DFT results

compound; symmetry; system; method; computed band-gap energy [eV]
Ge2N2O; Cmc2_1, orthorhombic; -1.5% [001] uniaxial strain, lateral dimensions fixed; PBE0@PBE; 5.16